Calculated properties

We ran HSE on B substituting for Zn (site 2 of 4) in Zn4S3Se (Pmc21) (1 in 16) (remark: doubtful: it includes the strain energy of another functional's geometry) and found that its ΔE_sub is 4.1 eV. When a Ga dopant on an Al site (GaAl) (8-fold site) in tetragonal HfMnIr₂Co₂Al₂ (P4̄m2) (site fraction 1/8) is calculated with GGA-PBEsol, the ΔE_sub is 0.7 eV.